compound  space group  case  functional  remark  result
amorphous ZrSiO₄ with one added Mo atom  -  charge +2, mean over cells  PBEsol on r2SCAN geometries  not checked against measurements; a learned potential made the glass  barrier to migrate 10 Å from its lowest site 2.14 eV
amorphous gallium zinc oxide with an atomic Ga:Zn ratio of 1:5  -  Zn atom (bonded to 4 O at 1.94 to 2.05 Å), defect-free, quenched sample 3  HSE06 on r2SCAN geometries  such values missed their lab check; a learned potential made the glass  quadrupole coupling C_Q of ⁶⁷Zn -14.9 MHz
4H-SiC  P6₃mc, no. 186  Pd atom occupying a Si lattice site, 4H polytype, charge -2, spin 1, on the hexagonal site of Si, about C3v symmetry, nucleus: C with 3 Si at 1.81 to 1.83 Å and 1 Pd at 2.09 Å, 2.09 Å from the atom with the most spin, mean of 3 alike  PBEsol on HSE06 geometries  the ground state is unsure  isotropic ¹³C hyperfine coupling a 11.9 MHz; axial ¹³C hyperfine coupling b (A∥ = a + 2b) 9.55 MHz; net spin on the atom (in its Voronoi cell) 0.233 electrons
a-InGaZnO₄ terminated by OH at an areal density of 6.9 nm⁻²  -  band of the bend of OH bonded to Ga (the lower in wavenumber of 2 such; one mode per cell) at the reacting site before the step O-GaMe2* + H2O → O-GaMe(OH)* + CH4 (earlier: GaMe3 binds at O-H and loses Me as CH4), 1.2 nm² cell  rev-vdW-DF2  not checked against measurements; one small patch, and a learned potential made the glass  infrared intensity (per cell, field normal to the surface) 10 km/mol